DFT results

| Compound | Symmetry | Case | Functional | Remark | Result | experiment |
|---|---|---|---|---|---|---|
| Sr3InO | Pm-3m | +2% biaxial strain in the (001) plane | BEEF-vdW | - | DOS near EF (about ±0.2 eV) 0.851 states/eV per atom; E_strained − E_unstrained 1.335 meV per atom; average in-plane normal stress (+ tensile, − compressive) 0.515 GPa | - |
| Pb4SnSTe4 | R-3m | - | mBEEF | - | cell volume per atom 32.2 Å^3/atom | - |
| B4CO4 | I-4 | at 10 GPa | LC-ωPBE | - | calculated direct band gap 13.02 eV | - |
| Mg5PdAl | P4/mmm | - | PET-MAD-S 1.6 (machine-learned potential) | - | cell volume per atom 20.3 Å^3/atom | - |
| CsZnScF6 | P312 | - | SevenNet-l3i5 (machine-learned potential) | - | bulk modulus 29 GPa | - |
| CaAg4P2 | Cmmm | - | HISS | without LO-TO splitting | highest-frequency Γ mode without LO–TO splitting 434 cm-1 | - |
| Nb4AlGeC2 | P-6m2 | - | GGA-PBEsol | - | DOS near EF (about ±0.2 eV) 0.374 states/eV per atom; GH 108.5 GPa; E_VRH 274.0 GPa; elastic stiffness constant C11 306.9 GPa; elastic stiffness constant C12 115.7 GPa; elastic stiffness constant C13 151.6 GPa | - |
| rocksalt TiC | - | - | r²SCAN | - | length of lattice vector a 4.333 Å; mass per unit volume 4.889 g/cc; average nearest-neighbour interatomic distance 2.167 Å; mean bond length at the Ti site for 6-fold coordination 2.167 Å | a = 4.329 Å (NaCl (B1) type, stoichiometric composition), density 4.92 g/cm³ (face centered cubic) |
| Ca2AuZn3 | Cm | - | r²SCAN | - | length of lattice vector a 10.44 Å; lattice parameter b 4.546 Å; lattice constant c 7.312 Å; mass per unit volume 6.270 g/cc; average nearest-neighbour interatomic distance 2.770 Å; ∠(a, c) of the conventional cell 133.7 deg | - |
| Sr2Ir | Fm-3m | - | r²SCAN | without LO-TO splitting | highest-frequency Γ mode without LO–TO splitting 133 cm-1 | - |
| SrGeNb2O8 | C2/m | -1% biaxial strain in the (001) plane | r²SCAN | - | lowest Γ-point phonon frequency excluding acoustic modes (imaginary reported as negative) 53.55 cm-1 | - |
| MgScCu2 | Fm-3m | +2% biaxial strain in the (111) plane | GGA-PBEsol | - | lowest Γ-point phonon frequency excluding acoustic modes (imaginary reported as negative) 84.12 cm-1 | - |
| RbPtO6Cl | P312 | +1% uniaxial strain along [0001] | GGA-PBEsol | - | static relative permittivity 9.3 | - |
| Rb3AuI2 | I4/mmm | - | LDA | - | mh* (harmonic average over directions) 1.513 m₀; GH 6.11 GPa; E_VRH 16.09 GPa; elastic stiffness constant C11 22.87 GPa; elastic stiffness constant C12 18.01 GPa | - |
| Hf3Zn2In | P4/mmm | - | r2SCAN-L | - | DOS near EF (about ±0.2 eV) 0.818 states/eV per atom | - |
| ZrTiB4 | P6/mmm | 1 + 1 superlattice | WC | - | DOS near EF (about ±0.4 eV) 0.129 states/eV per atom | - |
| Ga2S3 | Imm2 | - | evGW0@r2SCAN | - | calculated energy band gap 3.23 eV | Ga2S3 (α): band gap 3.42 eV (77 K, transmission and reflectivity) |
| W5Mo4 | I4/mmm | at 2.5 GPa | MACE-MPA-0 (machine-learned potential) | - | cell volume per atom 15.8 Å^3/atom | - |
| NaInSTe | Cc | - | DD-r2SCANH | - | calculated energy band gap 3.02 eV | - |
| CuAu3Ag8 | C2/m | - | LDA (VWN) | doubtful: it includes the strain energy of another functional's geometry | energy of mixing ΔE_mix (reference states: AuAg2 and CuAg2, both in space group Immm) 8.311 meV per atom | - |
| ZrCu2Ga | Fm-3m | - | WC | - | lowest Γ-point phonon frequency excluding acoustic modes (imaginary reported as negative) 154.1 cm-1 | - |
| LaGe2 | R-3m | - | r²SCAN | - | mass per unit volume 6.206 g/cc; average nearest-neighbour interatomic distance 2.763 Å; length of lattice vector a 3.996 Å; average distance from the La site to its 8 nearest neighbors 3.218 Å | LaGe2 (α-ThSi2 type, I41/amd): density 7.059 g/cm³ (pycnometric) |
| RuPt | P4/mmm | +5.4% shear strain between [100] and [001] | vdW-DF3-opt2 | - | lowest Γ-point phonon frequency excluding acoustic modes (imaginary reported as negative) 138.6 cm-1 | - |
| K4ZnSb2 | R-3m | - | HSE | - | cell volume per atom 43.5 Å^3/atom | - |
| Na2LiTaS4 | P-42m | - | GGA-PBEsol | - | formation energy per atom -1.11 eV per atom | - |
| Fe2As2O7 | C2/m | - | r²SCAN | doubtful: it relaxed to a cell whose proportions differ from the given one's by over 8% | cell volume per atom 12.1 Å^3/atom | - |
| K2HfI6 | R-3 | - | TASK | - | calculated energy band gap 3.25 eV | - |
| Ba2Y2LiAg3 | I4mm | - | GGA-PBEsol | - | bulk modulus 36 GPa | - |
| RbIn2TlSe4 | P-6m2 | - | MS2 | - | calculated energy band gap 0.91 eV | - |
| L10 AuCu | P4/mmm | -2.4% uniaxial strain along [001] | HSE12 | doubtful: the k-mesh, or the interpolation on it, may be too coarse | E_strained − E_unstrained 2.830 meV per atom; applied uniaxial stress (σ > 0 for tension) -1.651 GPa | - |
| Ti2Al | P63/mmc | - | r²SCAN | - | DOS near EF (about ±0.2 eV) 1.029 states/eV per atom | - |
| cubic CaSiO3 perovskite | Pm-3m | +2% uniaxial strain along [001] | GGA-PBEsol | - | calculated direct band gap 4.796 eV | - |